HSE06 with spin-orbit coupling predicts that ZrGa$_4$C$_4$ (P$\bar{3}$m1) has an inversion energy by HSE06 (negative if inverted) of 1.03 eV, a band gap by HSE06 with spin-orbit coupling of 0.00 eV and a topological band gap by HSE06 of 0.00 eV. HSE06 with spin-orbit coupling predicts that AgCuZnSnTe$_4$ (I$\bar{4}$) has an inversion energy by HSE06 (negative if inverted) of 0.41 eV. HSE06 with spin-orbit coupling gives Na$_2$AuAs (Cmcm) an inversion energy by HSE06 (negative if inverted) of 0.72 eV, a band gap by HSE06 with spin-orbit coupling of 0.62 eV and a topological band gap by HSE06 of 0.00 eV. HSE06 with spin-orbit coupling gives ordered Ba$_{0.5}$Sr$_{0.5}$O (R$\bar{3}$m) an inversion energy by HSE06 (negative if inverted) of 3.93 eV, a band gap by HSE06 with spin-orbit coupling of 3.93 eV and a topological band gap by HSE06 of 0.00 eV. HSE06 with spin-orbit coupling gives CuHg$_2$AlS$_4$ (I$\bar{4}$) an inversion energy by HSE06 (negative if inverted) of 1.37 eV, a band gap by HSE06 with spin-orbit coupling of 1.37 eV and a topological band gap by HSE06 of 0.00 eV. HSE06 with spin-orbit coupling predicts that GeSbSe (C2/m) has an inversion energy by HSE06 (negative if inverted) of 1.20 eV, a band gap by HSE06 with spin-orbit coupling of 0.37 eV and a topological band gap by HSE06 of 0.00 eV. HSE06 with spin-orbit coupling gives Ag$_2$CdSiO$_4$ (I$\bar{4}$) an inversion energy by HSE06 (negative if inverted) of 2.20 eV, a band gap by HSE06 with spin-orbit coupling of 1.25 eV and a topological band gap by HSE06 of 0.00 eV. HSE06 with spin-orbit coupling predicts that CsCl-type barium sulfide has an inversion energy by HSE06 (negative if inverted) of 2.51 eV, a band gap by HSE06 with spin-orbit coupling of 2.48 eV and a topological band gap by HSE06 of 0.00 eV. HSE06 with spin-orbit coupling gives BiTeSe (C2/m) an inversion energy by HSE06 (negative if inverted) of -0.13 eV. HSE06 with spin-orbit coupling predicts that lithium niobite (LiNbO$_2$) has an inversion energy by HSE06 (negative if inverted) of 2.34 eV, a band gap by HSE06 with spin-orbit coupling of 2.34 eV and a topological band gap by HSE06 of 0.00 eV. HSE06 with spin-orbit coupling predicts that TlSrBr$_3$ (Cmcm) has an inversion energy by HSE06 (negative if inverted) of 4.45 eV, a band gap by HSE06 with spin-orbit coupling of 4.25 eV and a topological band gap by HSE06 of 0.00 eV.